| Crystal | Symmetry | Case | Theory | Remark | Result |
|---|---|---|---|---|---|
| hydrogenated amorphous silicon carbonitride (SiCN:H) with 21% H (modelled as Si46N32C26H28) | - | reaction Si-N + HF → Si-F + H-N of one molecule with one Si-N bond, at one 1.79 Å bond picked for a low product, with the attacked Si bonded to 1 H and 3 N, and the leaving N to 3 Si at angles of 89° and 120° to the bond | PBE0-D3(BJ) on r2SCAN+rVV10 geometries | the same calculation in r2SCAN+rVV10 missed its lab check on reaction energies; the glass is a bond-switching model; this glass's gap and easiest reactions may be those of defects | reaction energy ΔE referenced to the isolated molecule and the bare glass, negative if favorable -2.07 eV |
| gaseous Hf(OH)4 | - | name: tetrahydroxohafnium | ωB97X-D3(BJ) | - | zero-point vibrational energy 1.313 eV |
| Ge | Fd-3m | interstitial Ar at the coherent twin boundary on (111), charge 0 | HSE06 on r2SCAN geometries (VASP) | not checked against measurements | ΔE_seg, most favourable site in the fault, negative values favouring segregation -1.421 eV |
| a-HfO2 with a surface OH coverage of 6.7 per nm² | - | tetrakis(tert-butoxo)hafnium adsorbed on a full inhibitor layer of (dimethylamino)trimethylsilane (bound by SiMe3(NMe2) + H* → SiC3H9* + C2H7N; 2.5 per nm²), supercell area 1.19 nm², p_gas = 10 Pa | transition-state theory on optB88-vdW//r2SCAN+rVV10 | not checked against measurements; crowded by its periodic images; one patch of a glass that a learned potential made; with estimated vibrations | common logarithm of the fraction of sites occupied by the intact molecule at equilibrium at 250 °C, disregarding reactions -4.4 |
| O-substituted W(100) (one host atom replaced in the top layer) | - | optimized geometry has O off its nominal site | r2SCAN+rVV10 on rescaled rev-vdW-DF2 geometries | the same calculation in rev-vdW-DF2 missed its lab check on pure metals; metastable, as the impurity lies lower away from the site | formation energy of substitutional O on the W site relative to H2O(g) − H2(g) and W(s) -0.80 eV; E_seg (vs. equivalent site 4.6 Å deep, negative when this site is preferred) -4.42 eV |
| amorphous oxide with a metal composition of In:Ga:Zn = 1:3:6 | - | Ga atom (bonded to 5 O at 1.89 to 2.05 Å), melt-quench model no. 1, without defects | HSE06 on r2SCAN geometries | such values missed their lab check; a learned potential made the glass | ⁷¹Ga quadrupole coupling constant (C_Q) 9.0 MHz |
| a-SiO2 with a surface OH coverage of 4.1 per nm² | - | reaction O-H* + HBpin → O-B(pin)* + H2 (HBpin = pinacolborane), 1.45 nm² supercell | r2SCAN+rVV10 | this method missed its lab check on barriers; one patch of a glass that a learned potential made; the slab has a lower form | ΔE‡ (from the adsorbed state) 1.24 eV; apparent barrier (transition state vs. separated reactants) 0.23 eV |
| gaseous WF5Cl⁺ | - | doublet, cation of: chloropentafluorotungsten | ωB97X-D3(BJ) | - | widest F–W–F angle 167 ° |
| bare Ru(0001) | - | F atom (bonded to Ta; F-Ta 1.88 Å) of intact adsorbed TaF5, coverage 0.99 per nm² | r2SCAN on r2SCAN+rVV10 geometries | - | F Bader charge (ground state) -0.61 e |
| scission of surface-bound CH3NH into surface-bound CH3 and NH on Cu(111) | - | - | optB88-vdW//rev-vdW-DF2 | not checked against measurements | surface reaction energy ΔE, each adsorbate in its own cell 0.54 eV |
| low-density a-InGaZnO4 model with ρ = 5.53 g·cm⁻³ | - | In atom (bonded to 5 O; 3.30 Å from the defect) at an O vacancy (charge +2; the missing O was bonded to 2 In and 1 Ga; nearest metals In at 2.2 Å, Ga at 2.3 Å, In at 2.4 Å, In at 3.3 Å and Ga at 3.6 Å) | HSE06 on r2SCAN geometries | such values missed their lab check, which had only other elements; a learned potential made the glass | ¹¹⁵In quadrupolar coupling constant C_Q 185 MHz |
| gaseous Ru(allyl)2⁻ | - | doublet, anion of: bis(allyl)ruthenium | ωB97X-D3(BJ) | - | Hirshfeld charge q(Ru) 0.19 e; Hirshfeld charge on each allyl ligand -0.60 e; Hirshfeld spin density on Ru 0.97; Hirshfeld spin population on each allyl ligand 0.01 |
| CoSi2 | Fm-3m | free-standing 1.74 nm thick (111) film, 17 atomic layers, both faces Si-terminated and cut 1.53 Å above the next Si layer | PBEsol on rescaled r2SCAN geometries | - | g(EF), electronic density of states per atom at the Fermi level 0.352 states/(eV atom) |
| H2S adsorbed on bare Nb(110) | - | coverage 0.81 per nm², reacted: split into S (on Nb) and 2 × H (on Nb), 2 S-H bonds opened | RPBE | the same calculation in r2SCAN+rVV10 missed its lab check; other products may be lower | ΔE_ads, reactive, from the gas phase (exothermic < 0) -4.62 eV |
| gas-phase dissociative electron attachment e⁻ + AlCl(NHtBu) → Al(NHtBu) + Cl⁻ | - | - | CCSD(T)//ωB97X-D3(BJ) | not checked against measurements | thermodynamic threshold energy at 0 K -0.22 eV |
| gas-phase dissociative ionization e⁻ + SiMe3(NHMe) → SiMe2(NHMe) + CH3⁺ + 2 e⁻ | - | - | r2SCAN-D4//ωB97X-D3(BJ) | not checked against measurements | thermodynamic threshold energy at 0 K 13.70 eV |
| splitting of surface-bound CH3OH into surface-bound CH2OH and one H adatom on Mo(110) with C6H5C2H5 preadsorbed at an areal density of 1.7 nm⁻² | - | 1.75 nm² cell, PhEt: ethylbenzene | harmonic transition-state theory on optB88-vdW//rev-vdW-DF2 | the same calculation in rev-vdW-DF2 missed its lab check on clean surfaces' barriers; the search may have missed a lower arrangement of the layer; any barrier to entering the layer is left out | common logarithm of the reaction probability per surface collision from the gas phase at 300 °C, layer blocking not included -3.5 |
| aqueous cleavage of the Si-O bond of Si(OH)-O at a corner of the prism Si6O9, on the edge between its two triangles, whose other corners bear H (a cluster model of SiO2) by HF with H3O⁺ | - | 3 extra explicit H2O, [preassociated etchant] = 1 M, associative alternative to the lowest-energy path found | ωB97M-V/SMD//B3LYP-D4 | this method missed its lab check | Δ‡G at 25 °C (greatest increase from the reactants or any preceding local minimum) 70.0 kJ mol⁻¹ |
| HfCp(NMe2)3 adsorbed on TiN(111), with a full layer of O in the places of the next N | - | coverage 0.68 per nm², intact | r2SCAN+rVV10 | an idealized termination; a bond of the surface opens | shortest bond from adsorbate N to surface Ti 2.04 Å; largest Hf-N bond length change, adsorbed minus free molecule 0.243 Å; largest Hf-C bond length change, adsorbed minus free molecule -0.092 Å; largest C-N bond length change, adsorbed minus free molecule 0.046 Å |
| gas-phase electron–GeFBr2 collision process yielding the GeFBr⁺ fragment ion, a neutral Br atom and 2 free electrons | - | - | ωB97M-V//ωB97X-D3(BJ) | not checked against measurements | thermodynamic threshold energy at 0 K 11.55 eV |
| hydroxylated monoclinic ZrO2(-111), with 4.5 bridging OH per nm² | - | HfCl4 adsorbed on a full inhibitor layer of butanal (bound by butanal + H* → C4H9O*; 3.0 per nm²), 1.33 nm² cell | transition-state theory on HSE06-D3(BJ)//r2SCAN+rVV10 | not checked against measurements; with estimated vibrations | Arrhenius activation energy of molecular desorption at 250 °C 1.77 eV; lg(k_des/s⁻¹), molecular desorption, T = 150 °C -2.7; lg(k_des/s⁻¹), molecular desorption, T = 250 °C 1.3; lg(k_des/s⁻¹), molecular desorption, T = 350 °C 4.0 |
| Ce-alloyed polar Pca2₁ HfO2 with Ce on 6.25% of cation sites | - | Hf30Ce2O64 SQS (one configuration), (001) film, in-plane strain +2% biaxial, single domain, long axis labelled 1, polarization axis labelled 3 with its sense taken from the fluorite parent | PBEsol | not checked against measurements | C44 83 GPa; C55 68 GPa; C66 103 GPa |
| Ga2O3 in the amorphous state | - | O atom (bonded to 3 Ga; 2.28 Å from the defect) at an O vacancy holding one H (charge -1; as H on metal; the missing O was bonded to 3 Ga; nearest metals Ga at 1.7 Å, Ga at 1.8 Å, Ga at 2.5 Å, Ga at 3.0 Å and Ga at 3.7 Å) | r2SCAN | such values missed their lab check; a learned potential made the glass; metals trap two of the electrons, and in HSE06 such forms are almost never as stable as charge +1 | C_Q(¹⁷O) 5.30 MHz; ηQ 0.83 |
| two-atom system of uncharged Tc and Ba in free space | - | lowest electronic state found, positive when Ba carries the partial positive charge | scalar-relativistic r2SCAN | - | dipole moment at a separation of 0.8 Å 1.58 D; dipole moment at a separation of 0.9 Å -1.17 D; dipole moment at a separation of 1 Å 1.49 D; dipole moment at a separation of 1.1 Å 1.29 D; dipole moment at a separation of 1.2 Å 0.89 D; dipole moment at a separation of 1.3 Å 0.40 D |
| the reaction CH3NH2* → CH2NH2* + H* on Si-terminated NbSi2(10-12) | - | - | optB88-vdW//rev-vdW-DF2 | the same calculation in rev-vdW-DF2 missed its lab check | apparent activation barrier, referenced to the gas-phase reactant 0.37 eV |
| gas-phase reaction Hf(MeCp)(OiPr)3 → Hf(MeCp)(OiPr)2 + OiPr | - | - | ωB97M-V//PBE0-D3(BJ) | not checked against measurements | bond dissociation energy at 298 K (as an enthalpy) 476.8 kJ mol⁻¹; ΔrG (298 K, 1 bar) 419 kJ mol⁻¹; ΔrG (500 K, 1 bar) 378 kJ mol⁻¹; ΔrG (700 K, 1 bar) 336 kJ mol⁻¹ |
| 2H-MoSe2 | P63/mmc | interstitial Zn | r2SCAN+rVV10 | - | r_min(Zn–Se), charge state q = 0 2.57 Å |
| gaseous RhOCl2⁺ | - | triplet, cation of: dichlorooxorhodium | r2SCAN-D4//ωB97X-D3(BJ) | a ground state's spin is unsure | electronic energy of the singlet state with respect to the triplet state 0.07 eV |
| P substituting for Al at the coincidence interface of NiAl(110) with bcc Ta(110) | - | substituting on the most compressed Al site, one solute atom per 0.70 nm², matched at 2:3 surface cells, rotated by 0°, Ta strained by 0.1% and 0.1% | r2SCAN | not checked against measurements; an idealized interface, with no sites tried inside the Ta | segregation energy relative to a substitutional site in bulk NiAl (negative = favorable segregation) -0.12 eV |
| clean α-Al2O3(0001) surface | - | intact adsorbed AlMe2Cl, coverage 0.73 × 10¹⁴ cm⁻² | r2SCAN on r2SCAN+rVV10 geometries | - | adsorbate-induced vacuum level shift relative to the adsorbate-free surface -0.15 eV |
| C replacing O near the amorphous SiO2/amorphous InGaZnO4 interface (structural model 2) | - | 2.0 angstroms inside the InGaZnO4 (amorphous) from interface 1 | HSE06 | one site in one model; one charge is only metastable; the glass itself may hold the carrier; includes a wider rearrangement of the stack; this method missed its lab check | E(+1/0) − EV, with EV of amorphous InGaZnO4 2.75 eV |
| β-Si3N4 | - | substitutional chromium impurity at the silicon site, spin magnetic moments of 2 and 3 μB in charge states 0 and -1, respectively | HISS | - | configuration coordinate displacement ΔQ for the 0/-1 transition 1.21 amu^½ Å; largest atomic displacement between the 0 and -1 charge states 0.13 Å |